Simulation summary

At the r2SCAN+U level, CaCl6Pu (space group R-3) shows an unsigned on-site spin magnetic moment (Pu, w/ SOC) of 3.69 μB and a total spin moment (SOC included) of 3.84 μB per formula unit. According to r2SCAN meta-GGA, Fe3Pd12W (space group P4/mmm) has an unsigned on-site spin magnetic moment (Fe, w/ SOC) of 3.63 μB. According to r2SCAN meta-GGA, BaInIrO6 (space group P312) has an unsigned on-site spin magnetic moment (Ir, w/ SOC) of 0.63 μB. At the r2SCAN meta-GGA level, Eu3CmV4O16 (space group C222) shows an unsigned on-site spin magnetic moment (Eu, w/ SOC) of 5.93 μB, an abs(ms) on Cm (SOC) of 6.16 μB and a total spin moment (SOC included) of 24.75 μB per formula unit. At the r2SCAN+rVV10 level, Cl6PuRbTl (space group P-31c) shows an unsigned on-site spin magnetic moment (Pu, w/ SOC) of 3.68 μB and a total spin moment (SOC included) of 3.86 μB per formula unit. At the r2SCAN meta-GGA level, Cu2F8NaYb (space group I422) shows an unsigned on-site spin magnetic moment (Yb, w/ SOC) of 0.88 μB, an unsigned on-site spin magnetic moment (Cu, w/ SOC) of 0.76 μB and a total spin moment (SOC included) of 1.08 μB per formula unit. At the r2SCAN+rVV10 level, Br6CsKPu (space group P-31c) shows an unsigned on-site spin magnetic moment (Pu, w/ SOC) of 3.80 μB and a total spin moment (SOC included) of 3.86 μB per formula unit. According to r2SCAN meta-GGA, BiMnPd4 (space group C2/m) has an unsigned on-site spin magnetic moment (Mn, w/ SOC) of 4.27 μB. According to r2SCAN+U, F5MoRa (space group P212121) has an unsigned on-site spin magnetic moment (Mo, w/ SOC) of 1.69 μB. At the r2SCAN meta-GGA level, PaFeH6 (space group R-3m) shows an unsigned on-site spin magnetic moment (Pa, w/ SOC) of 0.71 μB. According to r2SCAN meta-GGA, AgZn2WO6 (space group C2/m) has an unsigned on-site spin magnetic moment (Ag, w/ SOC) of 0.42 μB. According to r2SCAN+rVV10, BaCaMnTe3 (space group Pnma) has an unsigned on-site spin magnetic moment (Mn, w/ SOC) of 4.23 μB. At the r2SCAN meta-GGA level, Ti3Pt (space group Pm-3n) shows an unsigned on-site spin magnetic moment (Ti, w/ SOC) of 0.39 μB and a total spin moment (SOC included) of 0.49 μB per formula unit. At the r2SCAN meta-GGA level, Rb2Pu3RuO12 (space group P2) shows an unsigned on-site spin magnetic moment (Ru, w/ SOC) of 1.35 μB and a total spin moment (SOC included) of 9.57 μB per formula unit. At the r2SCAN meta-GGA level, Sr2MgIr2 (space group C2/c) shows an unsigned on-site spin magnetic moment (Ir, w/ SOC) of 0.15 μB and a total spin moment (SOC included) of 0.32 μB per formula unit. At the r2SCAN meta-GGA level, O6Os2Zn (space group P42/mnm) shows an unsigned on-site spin magnetic moment (Os, w/ SOC) of 0.95 μB.